First-principles data

At the r²SCAN level, Li1 O8 Se2 Y1 (space group I-4) shows a magnetic moment of 0.00 μB/atom. At the r²SCAN level, the (11-20) surface of LaCo4B (space group P6/mmm) shows a surface energy of 1.78 J/m2. At the r²SCAN level, Ti3Rh2Cd3 (space group P4/mmm) shows a computed band gap of 0.00 eV. According to r²SCAN, LiFe6Ge5 (space group R-3m) has a bulk modulus of 116 GPa. According to r²SCAN, CuPt-ordered In0.5Ga0.5P has a volume of 23.0 Å³/atom. According to r²SCAN, MnNi3Ga (space group Immm) has a density of 8.61 g/cm³, an energy above competing phases of 12 meV/atom, a cohesive energy of 4.32 eV/atom and a states at Fermi level of 0.42 per eV per atom. According to r²SCAN, a (10-10) slab of Au3 La1 (space group P63/mmc) has a surface energy of 0.64 J/m2. According to HSE06 with independent particles, Cd1 S3 Zn2 (space group Cc) (wavelength: 400) has an electronic permittivity by independent particles on HSE06's bands of 4.99 and a Abbe number on HSE06's bands of 14.6. According to r²SCAN, a (103) slab of Mn2 Si2 Tb1 (space group I4/mmm) has a work function of 3.87 eV. At the GGA-PBEsol level, Y3ZnN (space group Pm-3m) shows a magnetic moment of 0.00 μB/atom. According to r²SCAN, Au1 Ba1 Ga1 (space group P213) has a formation energy of -0.74 eV/atom. According to r²SCAN, Mn3GaVSe8 (space group R3m) has a magnetisation of 0.00 T and a size of the spin polarisation at Fermi level of 0.00 %. At the r²SCAN level, a (10-11) slab of C36 MgNi2 (space group P63/mmc) shows a surface energy of 1.85 J/m2. According to r²SCAN, Cu8 Ni4 Sr1 (space group I4/mmm) has a shear modulus of 52 GPa and a Young's modulus of 137 GPa. At the r²SCAN level, Sb5 Sc6 Se1 (space group C2/m) shows a bulk modulus of 72 GPa. At the r²SCAN level, a neutral Se vacancy in CdZn4Se5 (space group I-4m2) shows a change of the net moment by a vacancy of 0.00 μB. According to r²SCAN, CeMn2Si2 (space group I4/mmm) has a density of 5.71 g/cm³, an energy above competing phases of -67 meV/atom, a cohesive energy of 4.56 eV/atom and a states at Fermi level of 0.81 per eV per atom. According to r²SCAN, a (023) slab of N5 Zr8 (space group C2/m) has a surface energy of 2.22 J/m2. At the r²SCAN level, a (0001) slab of Fe8 Mn1 Ta3 (space group R3m) shows a surface energy of 2.64 J/m2. According to r²SCAN, a (20-1) slab of O7 Ta2 Th1 (space group C2/m) has an ionization potential of 7.38 eV. At the r²SCAN+rVV10 level, CsNa5Te3 (space group Cmcm) shows a bulk modulus of 19 GPa. According to r²SCAN, aluminum sulfide (space group Cc) has an electronic permittivity by r2SCAN of 4.47. According to r²SCAN, a (111) slab of Ge1 Nb6 Sb1 (space group Pm-3) has a work function of 3.75 eV. At the HSE06 without dispersion (on r²SCAN+rVV10's structures) level, TiS2 (space group R-3m) (scheme: MBD-FI, parts: layers) shows an exfoliation energy in HSE06 without a dispersion term of -2.1 meV/Å².